Calculated properties

Q: What does DFT (PBEsol) give for a neutral Pb vacancy in Ru4Pb4O13 [I-4m2] (42-atom cell)?
A: The density of states within about 0.4 eV of the Fermi energy is 0.546 states/eV per atom.

Task: estimate the PET-OMat-S (machine-learned potential) result for the neutral C vacancy (site 1 of 4) in Zr₂Ta₅C₇ [P1̄, no. 2] (28-atom cell, from the pure elements).
Answer: ΔE_f 0.62 eV

Task: estimate the DFT (LDA) result for a (100) slab of Hf₃Si₂ [P4/mbm, no. 127] (7.0 Å film).
Answer: theoretical bandgap energy 0.00 eV

Q: What does DFT (PBEsol) give for a (100) slab of PbFCl-type BaFCl (8.7 Å film)?
A: The γ_surf is 0.44 J/m².

Task: estimate the DFT (r2SCAN) result for a K dopant on a Ba site in tetragonal barium peroxide [I4/mmm, no. 139] (1 in 8).
Answer: a 3.820 Å, cell length c 6.819 Å, avg. dopant–NN distance (10 neighbors) 2.815 Å and relative change in volume per atom 0.019 %

Q: What does WC give for Pb₃S₂Se [Imm2, no. 44]?
A: The theoretical smallest direct gap is 0.457 eV.

Q: What does hybrid DFT (HSE06) give for Sn3Ge2SiN8 [Imm2]?
A: The theoretical largest gap near E_F is 2.183 eV and the theoretical occupied-unoccupied gap is 2.183 eV.

Q: What does DFT (PBEsol) give for a (001) slab of Li₂AgSn₂ [I4₁/amd, no. 141] (9.9 Å film)?
A: The theoretical bandgap energy is 0.00 eV.

Task: estimate the MACE-MPA-0+D3(BJ) (machine-learned potential) result for ordered GaTe₀.₅Se₀.₅ [P3m1, no. 156].
Answer: lowest ω_opt(Γ) (< 0 if imaginary) 22.56 1/cm

As measured, Fe (Im-3m) has a mean surface energy of 1.95 J/m².
Q: What does PET-MAD-S 1.6 (machine-learned potential) give for a (0001) slab of hcp iron (3.8 Å film)?
A: The γ_surf is 3.04 J/m².

Task: estimate the SevenNet-0 (machine-learned potential) result for the neutral S vacancy (next to 2 Nb and 1 Sn) in NbSnS₄ [P2/m, no. 10] (24-atom cell, from the pure elements) (remark: doubtful: it includes the strain energy of another functional's geometry).
Answer: ΔE_f 1.58 eV

Task: estimate the PBE+D3(BJ) result for a Sb dopant on a S site (site 4 of 4) in ordered W₀.₅Mo₀.₅STe [Pm, no. 6] (25% Sb).
Answer: density of states within about 0.4 eV of the Fermi energy 0.370 states/eV per atom